Computed values

rev-vdW-DF2 run on the reaction MoO2Br2* → MoOBr2* + O* on Si-terminated tetragonal MoSi2(112) precovered with 6.5 CH3 per nm², 1.24 nm² cell (remark: the layer has a lower arrangement that the search missed; the saddle has no imaginary mode on a rigid slab; the surface itself rearranges; the layer rearranges into a higher form than its reference, and a lower one may exist; may include a further rebuilding of the surface) finished: TS Mo···O distance (bond cleavage) = 2.89 Å, net adsorbate charge at the transition state from Bader analysis = -3.44 e, ZPVE correction to the forward barrier height = -0.02 eV
rev-vdW-DF2 run on the reaction MoOCl4* → MoCl4* + O* on Si-terminated Mo3Si(110) precovered with 5.9 CH3 per nm², 1.35 nm² cell (remark: the layer rearranges into a higher form than its reference, and a lower one may exist) finished: TS Mo···O distance (bond cleavage) = 2.82 Å, rigid-slab imaginary frequency at the first-order saddle point, given as a positive number = 138 cm⁻¹, net adsorbate charge at the transition state from Bader analysis = -2.40 e, ZPVE correction to the forward barrier height = -0.02 eV